At the r2SCAN level, Cs1 Cu3 F12 K4 (No. 204) shows a mean Bader charge on cesium atoms of 0.93 e, a mean Bader charge on potassium atoms of 0.89 e, a mean Bader charge on copper atoms of 1.41 e and a mean Bader charge on fluorine atoms of -0.73 e.

At the r²SCAN+U level, Ba3 Ni1 O9 Sb2 (No. 164) shows a mean Bader charge on barium atoms of 1.59 e, a mean Bader charge on nickel atoms of 1.41 e, a mean Bader charge on antimony atoms of 3.01 e and a mean Bader charge on oxygen atoms of -1.36 e.

According to r2SCAN, Ag5 Rb1 Se3 (No. 125) has a mean Bader charge on rubidium atoms of 0.82 e, a mean Bader charge on silver atoms of 0.26 e and a mean Bader charge on selenium atoms of -0.71 e.

According to r²SCAN+rVV10, In1 Na2 Sb1 Se4 (No. 10) has a mean Bader charge on sodium atoms of 0.85 e, a mean Bader charge on indium atoms of 1.27 e, a mean Bader charge on antimony atoms of 1.09 e and a mean Bader charge on selenium atoms of -1.01 e.